r2SCAN+SOC run on La2PdZnAs2O2 (P-4m2), neutral O vacancy (site 2 of 2), 32-atom cell finished: average DOS within approximately ±0.4 eV of the Fermi level = 0.367 states/eV per atom
MACE-MPA-0 (machine-learned potential) run on SrZnSbF (P4/nmm), neutral Zn-on-Sb antisite, 32-atom cell, from the pure elements finished: E_form = 1.2 eV
vdW-DF2 run on phosphorus pentasulfide (C2/c), Si_P defect, 1 out of 8 finished: total spin moment per cell = 1 μ_B, maximum spin magnetic moment on a single atom = 0.338 μ_B
r2SCAN run on (001)-oriented CuBiO3 surface (P21/c), 4.2-Å-thick slab finished: surface formation energy = 0.4 J m-2